Simulation summary

crystal	symmetry	method	volume [Å³ per atom]
As2S2Te	P2_1/c	r2SCAN+rVV10	25.9
CsLiMoO4	I-4	DFT (r2SCAN)	20.5